First-principles data

## Nd2ScSi2 (P4/mbm)
DFT (r2SCAN) results
σ_abs/V for a small spherical nanoparticle in water at λ = 400–700 nm: 16 μm²/μm³
σ_abs/V for a small spherical nanoparticle in water at λ = 700–1350 nm: 5.0 μm²/μm³

## Cs2NbI4Br2 (I4/mmm)
hybrid DFT (HSE06) results
calculated minimum vertical gap between the valence and conduction bands: 1.44 eV

## FrBaSbS4 (P21/m)
r2SCAN+rVV10 results
formation energy from the elements: -1.25 eV atom⁻¹

## LaAgGeTe3 (P21/m)
r2SCAN+rVV10 shifted to the HSE06 gap results
RI at 589 nm (27° from the c axis): 4.44
refractive index along the b axis at 589 nm: 5.01
n(589 nm) at 14° from the a axis: 4.99

## Rb2AlNp3O12 (R-3m)
hybrid DFT (HSE06) results
calculated band gap Eg: 0.00 eV

## SrCu5Si2 (Immm)
DFT (r2SCAN) results
ωp: 5.49 eV
RMS Fermi velocity: 7.05 ×10⁵ m/s
ρ0λ product: 11.9 ×10⁻¹⁶ Ω m²
minimum unscreened plasma frequency: 4.62 eV
ħω_p (max): 5.94 eV
ρ0λ along the best axis: 10.4 ×10⁻¹⁶ Ω m²

## Na3BiO3 (I-43m)
DFT (r2SCAN) results
second-order elastic constant C11: 81.9 GPa
second-order elastic constant C12: 26.6 GPa
second-order elastic constant C44: 29.8 GPa

## BaCrSn2F8 (P-1)
r2SCAN+U+rVV10 results
electron effective mass at 4° from the normal to the ac plane: 0.63 m_e
electron eff. mass (5° off the (100) normal): 0.95 m_e
effective electron mass at 3° to the c direction: 1.2 m_e

## Hf2Ag3 (P4/nmm)
DFT (r2SCAN) results
volume per atom: 18.8 Å^3/atom

## TiRh2Zn (P4/mmm)
DFT (r2SCAN) results
Re(ε) at 633 nm: 14
optical dielectric constant (imaginary part, 633 nm): 29

## Y5Sc5Si6 (Amm2)
DFT (r2SCAN) results
net spin moment: 0.04 μB per atom

## Sc3Mg2Zr3 (Immm)
DFT (r2SCAN) results
d ln μ/d ln V of the magnetic moment μ: 2.61
modulus of hydrostatic compression: 62.1 GPa

## Ta5Ge3 (I4/mcm)
DFT (r2SCAN) results
intensity reflection coefficient at 450 nm: 50 %
intensity reflection coefficient at 550 nm: 52 %
intensity reflection coefficient at 633 nm: 55 %
intensity reflection coefficient at 650 nm: 55 %

## Cs3LiCe2Te6 (C2/m)
r2SCAN+rVV10 results
Vzz at the Li nucleus: 0.016 ×10²¹ V/m²
EFG asymmetry (Li): 0.67
size of the Li NMR quadrupolar coupling CQ: 0.015 MHz
highest pure quadrupole resonance frequency of lithium: 0.008 MHz
Vzz at the Ce nucleus: 3.12 ×10²¹ V/m²
EFG asymmetry (Ce): 0.05

## tantalum ditelluride (R-3m)
r2SCAN+rVV10 results
N(EF): 0.63 per eV per atom

## TiCoIn (P-62m)
DFT (r2SCAN) results
B0: 131 GPa

## La4OS4Cl2 (Cmc21)
DFT (r2SCAN) results
distance between the nearest lanthanum and oxygen atoms: 2.37 Å
distance between the nearest lanthanum and sulfur atoms: 2.85 Å
distance between the nearest lanthanum and chlorine atoms: 2.94 Å

## C6H8AuCl5N4 (C2/c)
r2SCAN+rVV10 results
energy above the ground-state hull: 182 meV atom⁻¹
cohesive energy Ec: 4.19 eV atom⁻¹
theoretical density: 2.61 g/cc
formation energy per atom including spin-orbit coupling: -0.253 eV atom⁻¹

## ZrGeSe3S (Cmc21)
r2SCAN+rVV10 shifted to the HSE06 gap results
refractive index for 589 nm light polarised parallel to the a-axis: 3.77
refractive index along the b axis at 589 nm: 3.04
refractive index along the c axis at 589 nm: 3.49

## MgCu2Zn9 (P6/mmm)
DFT (r2SCAN) results
ωp: 7.68 eV
RMS Fermi velocity: 11.8 ×10⁵ m/s
ρ0λ product: 10.3 ×10⁻¹⁶ Ω m²
minimum unscreened plasma frequency: 7.61 eV
ħω_p (max): 7.71 eV
ρ0λ along the best axis: 9.96 ×10⁻¹⁶ Ω m²

## Fr2AgF4 (Cmce)
DFT (r2SCAN) results
distance between the nearest silver and fluorine atoms: 2.11 Å
distance between the nearest francium and fluorine atoms: 3.09 Å

## Y5Pd2Au (I4/mcm)
DFT (r2SCAN) results
magnetization: 0.038 T
spin polarization of the density of states at the Fermi level: 3 %

## LaRuH5 (Immm)
hybrid DFT (HSE06) results
calculated band gap Eg: 1.55 eV

## FrNa2Cu3P2 (R-3m)
r2SCAN shifted to the HSE06 gap results
index of refraction at 589 nm for light polarized perpendicular to the c-axis: 4.61
refractive index along the c axis at 589 nm: 3.06